Calculated properties

Within r²SCAN+U, Na2Co2O5 (Ccc2) is found to have a largest atomic magnetic moment of 2.82 Bohr magnetons, a magnetization of 0.00 T and an energy of the lowest non-ferromagnetic order relative to the ferromagnetic state of -479 meV per magnetic atom.
Within r²SCAN, Na2CoVO4 (Pc) is found to have a formation energy of -2.00 eV atom⁻¹.
Within r²SCAN, SrGdNiO4 (I4mm) (remark: the magnetic order is undecided) is found to have a total magnetic moment per atom of 1.14 Bohr magnetons per atom.
Within r²SCAN+U, Fe2ThUO6 (Pmc21) is found to have a volume per atom of 12.4 Å3/atom.
NaMnF4 (C2/m) was studied in r²SCAN, where its D_calc equals 3.31 g cm⁻³, its decomposition energy ΔE_d (compound minus competing phases) equals 20 meV per atom and its atomisation energy per atom equals 4.24 eV atom⁻¹.
Within r²SCAN, Cs2KPdF6 (I4/mmm) is found to have a largest atomic magnetic moment of 0.61 Bohr magnetons, a magnetization of 0.00 T and an energy of the lowest non-ferromagnetic order relative to the ferromagnetic state of -1 meV per magnetic atom.
Within r²SCAN+U, Na5Fe3O8 (P43212) is found to have a largest atomic magnetic moment of 3.94 Bohr magnetons, a magnetization of 0.00 T and an energy of the lowest non-ferromagnetic order relative to the ferromagnetic state of -19 meV per magnetic atom.
Within r²SCAN+rVV10, LiBa2SrN (Cmcm) is found to have a D_calc of 3.34 g cm⁻³ and an atomisation energy per atom of 2.96 eV atom⁻¹.
HgBrCl (Pnma) was studied in r²SCAN+D4, where its D_calc equals 5.86 g cm⁻³ and its decomposition energy ΔE_d (compound minus competing phases) equals 9 meV per atom. In experiments on HgBrCl (phase not stated), the density is 5.72 g/cm³.
MgSn2WO6 (R3m) was studied in r²SCAN+rVV10, where its formation energy equals -2.06 eV atom⁻¹.
plumboselite (Pb3O2(SeO3)) was studied in DD-r²SCANH with spin-orbit coupling, where its calculated electronic band gap equals 4.01 eV.
Within r²SCAN, Ho2Th2SiSe3 (P4/mmm) (remark: 4f levels left out) is found to have a calculated electronic band gap of 0.00 eV.